Calculated properties

Q: What does RPBE give for S substituting for Ru at the Σ5 (210)[001] symmetric tilt grain boundary in RuAl with the CsCl structure (one solute atom per 1.19 nm²) (remark: not checked against measurements)?
A: The energy of the solute at its most stable segregation site minus that on a substitutional site in bulk RuAl is -1.90 eV.

Q: What does scalar-relativistic PBE0 give for a single gas-phase pair of neutral Mo and Pd atoms (lowest electronic state found, relative to the separate atoms) (remark: not checked against measurements)?
A: The pair interaction energy at an interatomic distance of 0.7 Å is 936.8 eV, the pair interaction energy at an interatomic distance of 0.8 Å is 545.7 eV, the pair interaction energy at an interatomic distance of 0.9 Å is 320.9 eV, the pair interaction energy at an interatomic distance of 1 Å is 193.3 eV, the pair interaction energy at an interatomic distance of 1.1 Å is 118.8 eV and the pair interaction energy at an interatomic distance of 1.2 Å is 73.47 eV.